Simulation summary

## MgIn4Bi2 (Cmmm)
r2SCAN+rVV10 results
lightness (L*): 88
colour parameter a*: 0.00
CIELAB b* (+ yellow, − blue): 5
C*ab: 5

## AuPd3Sb6Te2 (No. 148)
r²SCAN results
lightness (L*): 82
colour parameter a*: 0.00
CIELAB b* (+ yellow, − blue): 1
C*ab: 1